Calculated properties

ZnMg$_5$O$_6$ (Amm2, No. 38), Li on the Mg site ($\mathrm{Li_{Mg}}$) (site 4 of 5), 3.33% Li doping; DFT-LDA; calculated largest energy gap near the Fermi level 2.440 eV; calculated HOMO-LUMO energy gap ΔE$_{HL}$ 0.000 eV
ordered Ga$_{0.75}$Al$_{0.25}$P$_{0.5}$As$_{0.5}$ (P1, No. 1), Pb on the Al site ($\mathrm{Pb_{Al}}$), on 1 of 4 sublattice sites; DFT-LDA; calculated largest energy gap near the Fermi level 0.707 eV; calculated HOMO-LUMO energy gap ΔE$_{HL}$ 0.000 eV